Simulation summary

| Formula | Case | Theory | Remark | O K-edge absorption intensity at the top of peak 1 of 3 (as a cross section) [Mb] | O K-edge absorption cross section at the 2nd of 3 peaks [Mb] | σ_peak (O K-edge XAS, peak 3 of 3) [Mb] |
|---|---|---|---|---|---|---|
| a-GaZnO (Ga:Zn = 1:1) | O atom (neighbours Ga at 1.81 Å (which has 5 O), Ga at 1.84 Å (4 O), Zn at 2.06 Å (4 O)), defect-free, quenched sample 3, 1 eV broadening, energy scale calibrated to ZnO's measured peak | LAK with a full core hole on r2SCAN geometries | not checked against measurements; a learned potential made the glass | 0.92 | 1.20 | 0.41 |